LaCu2SnSb, (110) film, about 9 Å thick ({100} on the underlying tetragonal axes) / PBEsol / density of states within about 0.2 eV of the Fermi level 0.442 states/eV per atom
V2MoMn (space group Fm-3m), (110) surface, 8.3 Å film / PBEsol / density of states within about 0.2 eV of the Fermi level 0.955 states/eV per atom